Task: estimate the HSE06 with spin–orbit coupling result for sample 4 of Si$_{0.5}$Ge$_{0.5}$ contacted by amorphous Ti$_{0.33}$(Si,Ge)0.67 with the Si atom at site 1 of plane 2 (adjacent to 1 Ge and 3 Si) replaced by S.
Answer: E$_{seg}$ relative to the bulk -1.64 eV and electron Schottky barrier shift Δφ$_{Bn}$ 0.002 eV

Task: estimate the r²SCAN result for In for Si in plane 3 (site 1, with 2 Ge and 2 Si as neighbours) at a contact of amorphous Ti0.62(Si,Ge)0.38 on Si0.5Ge0.5, sample 1.
Answer: change in volume relative to the undoped structure 8.12 Å^3, residual energy after dopant removal 0.00056 eV and size of the volume change retained after the dopant is taken out 0.10 Å^3

Task: estimate the HSE06 (CP2K, on relaxed structures) result for antimony diffusing across site 5 along the 132° Si³⁺-O-Si⁴⁺ bridge at the SiO$_2$/Si(110) interface (model C).
Answer: net energy change on hopping 0.100 eV

Q: What does r²SCAN (our DFT code, on VASP's structure) give for sample 3 of the contact of amorphous Ni$_{0.50}$Si$_{0.50}$ on silicon with Si replaced by B at plane 2, site 2 (4 Si neighbours)?
A: The E$_{seg}$ relative to the bulk is -0.12 eV and the electron Schottky barrier shift Δφ$_{Bn}$ is 0.302 eV.

Q: What does r²SCAN (our DFT code, on a learned potential's structure, mesh ang: 32) give for a Σ = 9 (114) CSL boundary in tungsten with the atom at the expanded site replaced by chlorine?
A: The mean segregation energy ΔE$_{seg}$ per point defect is -2.34 eV.

Task: estimate the r²SCAN (VASP, on a learned potential's structure, mesh: 2) result for H hopping along Si⁰-Si²⁺-O at a thick Si(001)/SiO2 interface, model H (entry 20: Si-Si 2.41 Å, Si-O-Si 140°) with charge +1.
Answer: E$_{form}$ vs. the atom in crystalline Si and a host of equal charge -1.28 eV

Task: estimate the LDA (VASP, on a learned potential's structure, mesh ang: 32) result for a Σ13(510) GB in Mo containing an interstitial C impurity in cavity 1.
Answer: mean segregation energy ΔE$_{seg}$ per point defect -2.44 eV

Task: estimate the r²SCAN (VASP, relaxed, k points: 4) result for a-Ti$_{0.50}$(Si,Ge)0.50/Si$_{0.5}$Ge$_{0.5}$ (contact sample 4, dopant: Ga on Ge, plane 5, site 3, NN: 1 Ge, 3 Si).
Answer: E$_{seg}$ relative to the bulk -0.26 eV, electron Schottky barrier shift Δφ$_{Bn}$ 0.717 eV and change in volume relative to the undoped structure -1.73 Å^3

Q: What does the mean of r²SCAN and BEEF-vdW give for oxygen on a monolayer of Pd on Rh(111) at +1% strain?
A: The O adatom adsorption energy (1/4 ML) is -1.02 eV, the differential adsorption energy of oxygen on going from 1/4 to 1/2 monolayer is -0.36 eV, the differential O chemisorption energy (1/2 → 1 ML) is 0.9 eV and the energy change ΔE for reversing the order of the top two layers beneath an oxygen adlayer is -0.14 eV per atom.

Q: What does r²SCAN (CP2K, relaxed, arrangements: 3) give for As hopping along Si³⁺-O-Ge(for Si³⁺) at a Si(001)/SiO2 interface, model B (across 6: Si-O-Si 137°)?
A: The formation energy with respect to the atom in crystalline silicon is 3.97 eV.

Task: estimate the r²SCAN result for a (10$\bar{1}$2) grain boundary in ruthenium doped interstitially with oxygen at position 2.
Answer: mean segregation energy ΔE$_{seg}$ per point defect -1.99 eV, grain boundary energy (GBE) -0.85 J/m^2 and GB expansion e$_{GB}$ 0.504 angstrom

Q: What does a tunnelling model on HSE06 with spin–orbit coupling give for substitutional B on Ge site 3 (4 Ti and 3 Si neighbors) in the amorphous Ti$_{0.50}$(Si,Ge)0.50 contact film on Si$_{0.5}$Ge$_{0.5}$ (wide sample 3)?
A: The log₁₀[ρ$_c$/(Ω cm²)] is -8.71.